DFT results

PET-OMat-S (machine-learned potential) predicts that SmS [Fm-3m] (+2% uniaxial strain along [110], other dimensions held) has a strain energy per atom of 3.469 meV per atom and an applied uniaxial stress (σ > 0 for tension) of 2.421 GPa.
SevenNet-0 (machine-learned potential) gives Nb₃W₃C₂N₄ [Cm, no. 8] ((001) plane strained biaxially by +2.25%) a strain energy per atom of 8.662 meV per atom and a direction-averaged in-plane stress σ_ip (positive for tension) of 5.755 GPa.
GGA-PBEsol predicts that TiO₂(B) (ε_[010] = -0.75%, uniaxial) has a strain energy per atom of 0.599 meV per atom and an applied uniaxial stress (σ > 0 for tension) of -1.849 GPa.
rVV10 predicts that Pb₂TiSnO₆ [P4mm, no. 99] (ε_[110] = +1%, uniaxial) has a strain energy per atom of 0.593 meV per atom and an applied uniaxial stress (σ > 0 for tension) of 1.180 GPa.
r²SCAN predicts that InGa₅As₅Sb [P3m1, no. 156] ((0001) plane strained biaxially by +1.2%) has a strain energy per atom of 3.144 meV per atom and a direction-averaged in-plane stress σ_ip (positive for tension) of 1.752 GPa.
GGA-PBEsol predicts that HfWO₅ [Pm, no. 6] (+2.4% strain along [001], no Poisson relaxation) has a strain energy per atom of 4.793 meV per atom and an applied uniaxial stress (σ > 0 for tension) of 4.606 GPa.
PET-MAD-S 1.6 (machine-learned potential) predicts that ordered In₀.₂₅Al₀.₇₅N [P3m1, no. 156] ((0001) plane strained biaxially by +2%) has a strain energy per atom of 10.73 meV per atom and a direction-averaged in-plane stress σ_ip (positive for tension) of 7.148 GPa.
SevenNet-0 (machine-learned potential) gives ordered Si₀.₅Sn₀.₂₅Ge₀.₂₅ [P31m, no. 157] ((0001) plane strained biaxially by -1%) a strain energy per atom of 1.588 meV per atom and a direction-averaged in-plane stress σ_ip (positive for tension) of -1.061 GPa.
GGA-PBE gives ordered Si₀.₅Ge₀.₅ [P6̄m2, no. 187] ((101̄0) plane strained biaxially by +1.6%) a strain energy per atom of 5.856 meV per atom and a direction-averaged in-plane stress σ_ip (positive for tension) of 2.573 GPa.
GGA-PBE gives In3PAsSb [Imm2] (+1.5% biaxial strain in the (001) plane, other dimensions held) a strain energy per atom of 3.603 meV per atom and a direction-averaged in-plane stress σ_ip (positive for tension) of 1.500 GPa.
vdW-DF2 gives hexagonal LaBr₃ ((0001) plane strained biaxially by +1.2%) a strain energy per atom of 0.746 meV per atom and a direction-averaged in-plane stress σ_ip (positive for tension) of 0.280 GPa.
GGA-PBE predicts that LiPb₂O₆I [Fm3̄m, no. 225] ((111) plane strained biaxially by +3%) has a strain energy per atom of 9.018 meV per atom and a direction-averaged in-plane stress σ_ip (positive for tension) of 3.515 GPa.
PET-MAD-S 1.6 (machine-learned potential) gives cubic perovskite LaAlO₃ ((001) plane strained biaxially by -2%) a strain energy per atom of 10.93 meV per atom and a direction-averaged in-plane stress σ_ip (positive for tension) of -8.498 GPa.
PBE+D3 gives ordered Mg₀.₅Zn₀.₅O [Cmmm, no. 65] ((001) plane strained biaxially by -1.6%) a strain energy per atom of 2.316 meV per atom and a direction-averaged in-plane stress σ_ip (positive for tension) of -1.678 GPa.
PET-OMat-S (machine-learned potential) gives TiMo₂SnS₈ [C2/m, no. 12] ((001) plane strained biaxially by -0.8%) a strain energy per atom of 0.865 meV per atom and a direction-averaged in-plane stress σ_ip (positive for tension) of -0.861 GPa.
Tersoff (force field) gives 24R-SiC (ε_[0001] = -0.75%, uniaxial) a strain energy per atom of 0.874 meV per atom and an applied uniaxial stress (σ > 0 for tension) of -3.836 GPa.
MACE-MPA-0 (machine-learned potential) gives Fe3Co2Ni [Cmmm] (-1.5% uniaxial strain along [010]) (remark: doubtful: it relaxed to a cell whose proportions differ from the given one's by over 8%) a strain energy per atom of 1.596 meV per atom and an applied uniaxial stress (σ > 0 for tension) of -2.812 GPa.
MACE-MPA-0 (machine-learned potential) predicts that ζ′-Au₅Sn (biaxially strained by +1.6% in the (101̄0) plane, cell otherwise fixed) has a strain energy per atom of 6.157 meV per atom and a direction-averaged in-plane stress σ_ip (positive for tension) of 3.095 GPa.
GGA-PBEsol gives ordered Ge₀.₂Si₀.₈ [R3m, no. 160] (ε_[112̄0] = -1.5%, uniaxial) a strain energy per atom of 2.267 meV per atom and an applied uniaxial stress (σ > 0 for tension) of -2.359 GPa.
SevenNet-0 (machine-learned potential) gives Ti₂N₂O [Cmc2₁, no. 36] (-3% strain along [001], no Poisson relaxation) a strain energy per atom of 2.831 meV per atom and an applied uniaxial stress (σ > 0 for tension) of -1.703 GPa.
SevenNet-0 (machine-learned potential) gives a sheet of GeSe (+3% biaxial strain in its plane) a strain energy per atom of 8.924 meV per atom and an average in-plane stress σ_2D (+ tensile, − compressive) of 1.009 N/m.
SevenNet-l3i5 (machine-learned potential) gives Bi₂FeNiO₆ [R3, no. 146] (ε_[0001] = +1.5%, uniaxial) a strain energy per atom of 0.452 meV per atom and an applied uniaxial stress (σ > 0 for tension) of 0.776 GPa.
MACE-MPA-0 (machine-learned potential) gives Mo₃CrN₄ [P3̄m1, no. 164] (ε_[11̄00] = -0.8%, uniaxial) a strain energy per atom of 0.954 meV per atom and an applied uniaxial stress (σ > 0 for tension) of -3.991 GPa.
PET-OMat-S (machine-learned potential) gives HfZr₂VN₄ [Pmm2, no. 25] (ε_[010] = -2.4%, uniaxial) a strain energy per atom of 10.20 meV per atom and an applied uniaxial stress (σ > 0 for tension) of -12.37 GPa.